First-principles data

Task: estimate the PBEsol result for a neutral O monovacancy (V_O) in C3OZr4 (Cmmm, #65) (vs. pure elements, 32 atoms/cell).
Answer: energy of formation 5.32 eV

Q: What does BEEF-vdW give for a neutral Sc-on-Mg antisite in MgScTiS4 (Imma) (28-atom cell, from the pure elements) (remark: doubtful: it includes the strain energy of another functional's geometry)?
A: The energy of formation is -0.49 eV.

Task: estimate the r²SCAN result for a neutral Al monovacancy (V_Al) (site 4 of 5) in Al5Ga2Sb7 (R3m, #160) (vs. pure elements, 42 atoms/cell) (remark: doubtful).
Answer: energy of formation 2.89 eV

Task: estimate the SG4 result for a neutral P monovacancy (V_P) in Ge3P4 (P-43m, #215) (28-atom supercell, Ge-rich conditions) (remark: doubtful: it includes the strain energy of another functional's geometry).
Answer: energy of formation 1.77 eV

Q: What does PBEsol+D3 give for neutral antisite Na on the Li sublattice (Na_Li) in ordered Na0.5Li0.5HS (C2, #5) (vs. pure elements, 24 atoms/cell) (remark: doubtful: it includes the strain energy of another functional's geometry)?
A: The energy of formation is 0.39 eV.

Q: What does HSE06 give for a neutral Te vacancy (site 1 of 2) in CaMo6Te6 (P-6) (26-atom cell, from the pure elements) (remark: doubtful: it includes the strain energy of another functional's geometry)?
A: The energy of formation is 2.47 eV.

Task: estimate the PET-MAD-S 1.6 (machine-learned potential) result for a neutral Ti-on-Sb antisite (next to 10 Ti) in Ti10PdSb5 (C2) (32-atom cell, from the pure elements).
Answer: energy of formation 2.29 eV

Task: estimate the PBEsol result for a neutral Se monovacancy (V_Se) (site 2 of 2) in ordered CdSe0.75Te0.25 (Amm2, #38) (vs. pure elements, 32 atoms/cell).
Answer: energy of formation 2.53 eV

Task: estimate the PBEsol result for a neutral Cd vacancy (next to 2 Se and 2 Te) in Cd2Zn2SeTe3 (Pm) (32-atom cell, from the pure elements).
Answer: energy of formation 2.56 eV

Task: estimate the r²SCAN result for a neutral La monovacancy (V_La) in Ge2LaMgPt (I-4m2, #119) (vs. pure elements, 25 atoms/cell).
Answer: energy of formation 4.46 eV

Task: estimate the LDA result for neutral antisite Pb on the Hg sublattice (Pb_Hg) in HgI2Pb2S2 (C2/m, #12) (vs. pure elements, 35 atoms/cell) (remark: doubtful: it includes the strain energy of another functional's geometry).
Answer: energy of formation -0.10 eV

Q: What does HSE06 give for a neutral Ge monovacancy (V_Ge) (site 5 of 6) in Ge3Sn4 (P1, #1) (28-atom supercell, Ge-rich conditions) (remark: doubtful: it includes the strain energy of another functional's geometry)?
A: The energy of formation is 1.75 eV.

Q: What does HSE06 give for neutral interstitial O (O_i) in AgIrRu6 (P4/mmm, #123) (vs. pure elements, 32 atoms/cell) (remark: doubtful: it includes the strain energy of another functional's geometry)?
A: The energy of formation is -0.24 eV.

Q: What does r²SCAN give for neutral antisite Si on the Ge sublattice (Si_Ge) (site 2 of 2) in Ge2Si5Sn5 (P3m1, #156) (vs. pure elements, 36 atoms/cell)?
A: The energy of formation is 0.13 eV.

Q: What does HSE06 give for a neutral Ge monovacancy (V_Ge) (next to 3 Ge and 1 Si) in ordered Sn0.125Ge0.625Si0.25 (Pmm2, #25) (vs. pure elements, 32 atoms/cell) (remark: doubtful: it includes the strain energy of another functional's geometry)?
A: The energy of formation is 3.63 eV.

Q: What does vdW-DF-cx give for a neutral P vacancy in Al5NP4 (I-4) (30-atom cell, from the pure elements) (remark: doubtful: it includes the strain energy of another functional's geometry)?
A: The energy of formation is 3.56 eV.

Q: What does HSE06 give for neutral antisite As on the Pt sublattice (As_Pt) in AsPtSb (P213, #198) (vs. pure elements, 48 atoms/cell) (remark: doubtful: it includes the strain energy of another functional's geometry)?
A: The energy of formation is 3.10 eV.

Task: estimate the r²SCAN+SOC result for a neutral Sn vacancy in Au5Sn2Sb2 (C2/m) (27-atom cell, from the pure elements) (remark: doubtful: it includes the strain energy of another functional's geometry).
Answer: energy of formation 0.64 eV

Q: What does HSE06 give for a neutral N interstitial (N_i) in Al5InN3P3 (P3m1, #156) (vs. pure elements, 48 atoms/cell) (remark: doubtful: it includes the strain energy of another functional's geometry)?
A: The energy of formation is -0.75 eV.

Task: estimate the MACE-MPA-0 (machine-learned potential) result for a neutral Al interstitial (Al_i) in Al2CaSe4 (Cccm, #66) (vs. pure elements, 28 atoms/cell).
Answer: energy of formation 1.72 eV

Task: estimate the PBEsol result for neutral antisite Rh on the Sb sublattice (Rh_Sb) in LaNiRhSbSn (P4/nmm, #129) (vs. pure elements, 30 atoms/cell).
Answer: energy of formation 2.61 eV

Q: What does r²SCAN give for a neutral Na vacancy in NaMnCl3 (R-3) (30-atom cell, from the pure elements)?
A: The energy of formation is 3.98 eV.

Task: estimate the rev-vdW-DF2 result for a neutral Sb-on-Pd antisite in PdCu4Sb (F-43m) (24-atom cell, from the pure elements) (remark: doubtful: it includes the strain energy of another functional's geometry).
Answer: energy of formation 1.17 eV

Q: What does r²SCAN give for neutral antisite Co on the Al sublattice (Co_Al) in Al4CoFe2 (I4/mmm, #139) (vs. pure elements, 28 atoms/cell) (remark: doubtful)?
A: The energy of formation is 0.63 eV.